When LaScS3 in Pnma is calculated with DFT (r2SCAN), the average Bader volume per La atom is 20.4 Å^3, the average Bader volume per Sc atom is 10.0 Å^3 and the average Bader volume per S atom is 26.0 Å^3.
We ran DFT (r2SCAN) on magnesium palladium platinum antimonide (MgPd4PtSb) in No. 123 and found that its DOS at the Fermi level (SOC included) is 0.30 per eV per atom.